crystal & case & method & remark & result \\
\hline
aqueous cleavage of the Si-O bond of Si(OH)2-O in the ring Si(OH)2O(Si(OH)2O)3 (a cluster model of SiO2) by water & in neat water with 3 additional explicit waters, associative route & r²SCAN-D4/SMD//B3LYP-D4 & this method missed its lab check & ΔG(separated reactants → reactant complex) at 25 °C -17.7 kJ mol⁻¹; activation free energy from the separated reactants to the first transition state (Si–O bond formation) at 25 °C 37.7 kJ mol⁻¹; ΔG for forming the first intermediate, an adduct, from the separate reactants at 25 °C 31.4 kJ mol⁻¹; G(INT2, adduct) − G(separated reactants) at 25 °C 57.0 kJ mol⁻¹; ΔG(separated reactants → H-transfer TS3) at 25 °C 61.7 kJ mol⁻¹; ΔG(separated reactants → adduct IM3) at 25 °C 58.2 kJ mol⁻¹ \\
aqueous Si-O scission with HF as the etching species (Si(OH)$_{3}$-OSiH$_{3}$ cluster for SiO$_{2}$) & 1 further explicit water, etchant at 1 mol/L, associative path & ωB97M-V/C-PCM//B3LYP-D4 & this method missed its lab check & ΔG(separated reactants → reactant complex) at 25 °C 20.4 kJ mol⁻¹; Gibbs free energy of the first transition state (Si-F bond formation and 2 H transfers) relative to the separated reactants at 25 °C 80.8 kJ mol⁻¹; ΔG for forming the first intermediate, an adduct, from the separate reactants at 25 °C 25.3 kJ mol⁻¹; Gibbs energy ΔG at 25 °C of transition state 2 (2 hydrogen transfers) referenced to infinitely separated reactants 73.0 kJ mol⁻¹; G(INT2, adduct) − G(separated reactants) at 25 °C 40.7 kJ mol⁻¹; Gibbs free energy of the product complex relative to the separated reactants at 25 °C 11.2 kJ mol⁻¹ \\